Cs3Ag2Cl3IBr (space group I-4m2) was studied in DFT (PBEsol), where its hole effective mass (harmonic mean over directions) equals 0.693 m_e.

Within r2SCAN meta-GGA, a substitutional S impurity at the N site (SN) (site 1 of 3) in SrMg2CrN4 (space group Pmn21) (1 in 16) (remark: doubtful) is found to have a calculated maximum gap around the Fermi energy of 1.212 eV.